Simulation summary

Compound	Symmetry	Functional	Remark	Formation energy [eV per atom]	observed
rock-salt ZrC	Fm-3m	WC	-	-1.0	formation enthalpy = -47 kcal/mol, or -1.02 eV/atom (single crystal, 298.15 K)
antiperovskite InLa<sub>3</sub>N	Pm-3m	LDA+SOC	doubtful: it includes the strain energy of another functional's geometry	-1.0	-